DFT results

SrZn2Sn2 (space group P21/m) was studied in HSE, where its N(E) within ~0.2 eV of E<sub>F</sub> equals 0.161 states/eV per atom.

the Al<sub>3</sub>Rh<sub>2</sub> (10-10) surface (space group P-3m1, #164) (10.8 Å thick film) was studied in rev-vdW-DF2 (remark: doubtful), where its N(E) within ~0.2 eV of E<sub>F</sub> equals 0.478 states/eV per atom.

Within TM, GaIrBaO<sub>6</sub> (space group P312, #149) is found to have a N(E) within ~0.2 eV of E<sub>F</sub> of 0.589 states/eV per atom.

The (010) surface of Zr2Ta3Ge4 (space group P21/c) (13.9 Å film) was studied in r2SCAN+SOC, where its N(E) within ~0.2 eV of E<sub>F</sub> equals 0.414 states/eV per atom.

Within OFR2, Ca2PdIn (space group P4/mmm) is found to have a N(E) within ~0.2 eV of E<sub>F</sub> of 0.475 states/eV per atom and a mean Fermi velocity ⟨v<sub>F</sub>⟩ of 6.723 10⁵ m/s.

The (10-10) surface of Ti2TaZn6 (space group P6/mmm) (18.9 Å film) was studied in HSEsol, where its N(E) within ~0.2 eV of E<sub>F</sub> equals 0.527 states/eV per atom.

the ordered ZrSb<sub>0.5</sub>As<sub>0.25</sub>P<sub>0.25</sub> (11-20) surface (space group P-3m1, #164) (7.7 Å thick film) was studied in SOGGA, where its N(E) within ~0.2 eV of E<sub>F</sub> equals 0.611 states/eV per atom.

Within GGA-PBEsol, PdNi (space group C2/m) is found to have a N(E) within ~0.2 eV of E<sub>F</sub> of 1.532 states/eV per atom, a mean Fermi velocity ⟨v<sub>F</sub>⟩ of 2.353 10⁵ m/s, a spin polarization near E<sub>F</sub> of -77.10 % and a maximum site-projected spin moment of 0.784 μ_B.